DFT results

1. (10-10)-oriented hexagonal Ta2RuFe3 surface (P63/mmc), 8.2 Å film: HSE06 electronic density of states near the Fermi level (within about 0.2 eV) 0.437 states/eV per atom, DOS spin polarization near E_F 6.66 %, largest single-site spin moment (m_max) 3.422 Bohr magnetons
2. (0001)-oriented hexagonal RhCu3Ga3 surface (P63/m), 10.3 Å film: AM05 theoretical energy band gap 0.00 eV
3. orthorhombic HgZnTe2 (Pmn21), Se on the Te site (next to 3 Hg and 1 Zn), 1 in 16: HSE06 theoretical widest DOS gap near the Fermi level E_F 0.858 eV, theoretical energy gap between occupied and unoccupied states 0.858 eV
4. monoclinic In2Ga3BAs6 (Pm): PET-OMAD-S (machine-learned potential) aggregate shear-wave velocity V_S 2.495 km/s, θ_D^el 292.0 K
5. Zr3Se2Te4 (P-3m1), Ta substituting for Zr (next to 6 Te), 1 in 12: PET-MAD-S 1.6 (machine-learned potential) (remark: doubtful: it includes the strain energy of another functional's geometry) substitution energy E_sub 2.07 eV
6. tetragonal Al2WO6 (P42/mnm), Ta on the W site, 1 in 4: r2SCAN lattice parameter a 4.493 Å, lattice parameter c 8.641 Å, avg. dopant–NN distance (6 neighbors) 1.974 Å, per-atom volume change ΔV/V_0 0.755 %
7. monoclinic Ta2Nb4Si5 (C2/c), neutral Si-site vacancy (next to 5 Nb, 3 Si and 2 Ta), 44-atom cell: r2SCAN electronic density of states near the Fermi level (within about 0.4 eV) 0.462 states/eV per atom
8. rhombohedral HNiOCl (R3m): HISS magnetic moment 0.50 μB/atom
9. Cu3Au-type VIr3, Mn on the Ir site, 1 in 24: TM electronic density of states near the Fermi level (within about 0.4 eV) 0.620 states/eV per atom, DOS spin polarization near E_F -7.12 %, total spin magnetic moment of the cell 1.591 Bohr magnetons, largest single-site spin moment (m_max) 2.024 Bohr magnetons
10. (001)-oriented monoclinic ScCuSSe surface (C2/m), 11.7 Å film: LDA CBM depth below vacuum 4.06 eV
11. vacancy-ordered double perovskite Cs2TeCl6 (Fm-3m), (111) surface, 18.1 Å film: PBEsol VBM depth below vacuum 6.02 eV
12. (110)-oriented tetragonal CdSn3Te4 surface (P4/mmm), 12.4 Å film: PBEsol surface energy σ 0.23 J m⁻²
13. tetragonal Cu3PS4 (I-42m), As on the P site, 1 in 4: MVS strong-absorption onset (α = 10 μm⁻¹) 2.013 eV, reflectance (589 nm) 31.74 %, n at 589 nm 3.436, Im(ñ) at 589 nm 0.676, n at 193 nm 2.204, Im(ñ) at 193 nm 1.475
14. tetragonal Mg3Y4Ir (P4/mmm), neutral Ir-site vacancy, 32-atom cell: r2SCAN average outward breathing displacement of the defect's nearest neighbours 0.033 Å, maximum host-atom displacement 0.039 Å
15. hexagonal TaZn2 (P63/mmc): r²SCAN+SOC electronic density of states near the Fermi level (within about 0.4 eV) 0.541 states/eV per atom
16. Pt2Au (I4/mmm), (100) surface, 4.2 Å film: r2SCAN surface energy σ 1.79 J m⁻²
17. (100)-oriented tetragonal MgPt2Al surface (I4/mmm), 4.1 Å film: vdW-DF-cx (remark: doubtful) electronic density of states near the Fermi level (within about 0.2 eV) 0.475 states/eV per atom
18. orthorhombic TaSi (Pnma): HSE06 atomic volume 15.1 Å³ per atom
19. cubic MoNi5 (F-43m): HSE06 electronic density of states near the Fermi level (within about 0.4 eV) 0.627 states/eV per atom, Hill-averaged shear modulus G_H 72.67 GPa, isotropic Young's modulus in the Voigt–Reuss–Hill (VRH) scheme 198.4 GPa, elastic constant C11 342.8 GPa, elastic constant C12 195.8 GPa, elastic constant C44 72.11 GPa
20. hexagonal Nb3AsSe3 (P63/m), Sb on the As site, 1 in 4: r2SCAN lattice parameter a 10.00 Å, lattice parameter c 3.577 Å, avg. dopant–NN distance (6 neighbors) 2.775 Å, per-atom volume change ΔV/V_0 1.866 %
21. (100)-oriented tetragonal AuAl surface (P4/nmm), 10.6 Å film: LDA work function Φ 4.78 eV
22. (11-20)-oriented trigonal Ba2CdZnO2S2 surface (P3m1), 4.1 Å film: r²SCAN+rVV10 VBM depth below vacuum 4.52 eV
23. HfZrSSe3 (Cm), sheet, 2 layers: r²SCAN+rVV10 (remark: doubtful) VBM depth below vacuum 6.05 eV
24. tetragonal MgSc2Zn (P4mm), neutral N interstitial, 32-atom cell: PBEsol electronic density of states near the Fermi level (within about 0.4 eV) 0.926 states/eV per atom
25. Ga2Al3As5 (Cm), (010) surface, 6.0 Å film: HSE03 theoretical energy band gap 0.76 eV
26. trigonal Mg3LaAl8 (P3), neutral antisite Mg on the Al sublattice (site 2 of 4), 36-atom cell: HISS electronic density of states near the Fermi level (within about 0.4 eV) 0.347 states/eV per atom
27. triclinic Ga4Al3As4Sb3 (P1): r2SCAN lattice parameter a 4.165 Å, b-axis lattice constant 9.281 Å, lattice parameter c 10.18 Å
28. Ca2GdYLi4Pb4 (C2/m): vdW-DF2 magnetic moment 0.58 μB/atom
29. monoclinic BaCa4Te3Se2 (Cm): PET-OMAD-S (machine-learned potential) aggregate shear-wave velocity V_S 2.349 km/s, θ_D^el 247.5 K
30. orthorhombic ScPtIn2 (Cmcm), Ag on the In site, 1 in 16: HSE06 substitution energy E_sub 0.45 eV
31. MgCdZnSe3 (Imm2), (010) surface, 6.2 Å film: SCAN+rVV10 CBM depth below vacuum 3.72 eV
32. FeSeS (P213), (001) surface, 11.0 Å film: HSE06 surface energy σ 0.92 J m⁻²